Computed values

At the r2SCAN level, Sc5Te2 in Cmcm (remark: the magnetic order is undecided) shows a magnetization M of 0.16 μ_B/atom. According to r2SCAN, monoclinic BaBiO3 in C2/m has a magnetization M of 0.00 μ_B/atom. At the r2SCAN level, YBO3 in Cmcm shows a magnetization M of 0.00 μ_B/atom. At the r2SCAN level, CoIr5 in Cmmm shows a magnetization M of 0.00 μ_B/atom. At the r2SCAN level, rock-salt-derived Mg2NbN3 in C2/m shows a magnetization M of 0.00 μ_B/atom. At the r2SCAN level, BaAu5 in P6/mmm shows a magnetization M of 0.00 μ_B/atom. At the r2SCAN level, InAsO4·H2O in P-1 shows a magnetization M of 0.00 μ_B/atom. According to r2SCANh, LiMgAlH6 in P321 has a magnetization M of 0.00 μ_B/atom. At the r2SCAN+U level, Fe2O2(TeO3) in P21/c shows a magnetization M of 0.00 μ_B/atom. According to r2SCAN, Mg2Nb2O7 in P21/c has a magnetization M of 0.00 μ_B/atom. According to r2SCAN, PbMoF6 in P-1 (remark: the magnetic order is undecided) has a magnetization M of 0.25 μ_B/atom. According to r2SCAN, Li2PtH6 in Fm-3m has a magnetization M of 0.00 μ_B/atom.